Computed values

r2SCAN meta-GGA predicts that tetragonal Co₄Ni₁₆OsPt₁₉ intermetallic in I4, #79 has a heat of formation of -0.11 eV per atom.
r2SCAN+U predicts that orthorhombic LaGaO3 in Pnma has a modulus of rigidity (G) of 89 GPa and a tensile modulus of 229 GPa.
DFT (PBEsol) gives hexagonal Hf₂TaWC₄ (hafnium tantalum tungsten carbide) in P6₃/mmc, #194 a net spin moment of 0.00 μB/atom.
r2SCAN meta-GGA gives a (311)-oriented surface of cubic MoScBaRbO₆ in F4̄3m, #216 (remark: may be polar) an E_surf of 1.09 J/m^2.
HSE06 hybrid DFT predicts that Ta14W13MoO76Te in R3 has a computed band gap Eg of 2.37 eV.
HSE06 hybrid DFT gives ilmenite-type ZnGeO₃ a heat of formation of -1.64 eV per atom.
G0W0@r2SCAN (with r2SCAN's spin-orbit coupling added) gives chalcopyrite In₀.₅Al₀.₅As in I4̄2d, #122 a computed direct bandgap Eg,dir (G0W0 with SOC) of 1.65 eV and a computed minimum direct gap minus fundamental gap from G0W0 with spin-orbit coupling of 0.00 eV.
r2SCAN meta-GGA predicts that orthorhombic Pt₂FeAl intermetallic in Pmmn, #59 has a computed band gap Eg of 0.00 eV.
r2SCAN meta-GGA predicts that a (211)-oriented surface of cubic VFeBi intermetallic in F4̄3m, #216 has an E_surf of 0.87 J/m^2.
r2SCAN meta-GGA gives the (010) surface of Ni3B in Pnma (no spin) an E_surf of 2.66 J/m^2.
r2SCAN meta-GGA gives a (110)-oriented surface of tetragonal Li₄WO₅ (lithium tungsten oxide) in I4, #79 an E_surf of 0.61 J/m^2.
HSE06 hybrid DFT gives tetragonal Al₁₀Mg₄LiNaTe₂₀ in I4̄, #82 a computed band gap Eg of 2.82 eV.
r2SCAN meta-GGA gives orthorhombic YAl₇N₈ (yttrium aluminum nitride) in Pmc2₁, #26 a computed band gap Eg of 3.62 eV.
r2SCAN meta-GGA predicts that PdCu4AuSb in I4/mmm has a mean atomic volume of 14.7 Å³ per atom.
r2SCAN meta-GGA predicts that trigonal RuIr₂Zn₉ intermetallic in P3̄m1, #164 has a computed band gap Eg of 0.00 eV.
r2SCAN meta-GGA predicts that orthorhombic MoCs₂O₄ has a crystal density of 4.35 g/cm3, a formation energy ΔEcp relative to the most competing phases of -165 meV/atom and a cohesion energy of 4.90 eV per atom. As measured, it has a density of 4.36 g/cm³ (orthorhombic, ceramic, 298 K, theoretical density from X-ray lattice parameters, powder XRD).
r2SCAN meta-GGA gives TaMo5HTe8 in P-1 a heat of formation of -0.30 eV per atom.
r2SCAN meta-GGA predicts that a (211)-oriented surface of Heusler AlHfCu₂ in Fm3̄m, #225 has a work function Φ of 3.95 eV.
HSE06 hybrid DFT predicts that trigonal Zn₂Ti₃O₈ (zinc titanium oxide) in P3m1, #156 has a net spin moment of 0.00 μB/atom.
HSE06 hybrid DFT predicts that PbGa3Te4 in C2/m has a computed direct band gap of 0.99 eV.
r2SCAN meta-GGA predicts that orthorhombic Rh₂PtIn₃ intermetallic in Immm, #71 has a heat of formation of -0.50 eV per atom.
r2SCAN+rVV10 gives tetragonal Na₂Mg₇Sn₂As₈ (sodium magnesium tin arsenide) in P4̄m2, #115 a heat of formation of -0.59 eV per atom.
HSE06 hybrid DFT predicts that tetragonal Ta₃Ti₂Ba₄TlO₁₆ in P4/mmm, #123 has a computed direct band gap of 3.42 eV.
RPA, on RPBE's structures predicts that a (101̄0)-oriented surface of NiAs-type PdTe (sites: 1) has an OH adsorption energy (RPA) of 1.11 eV.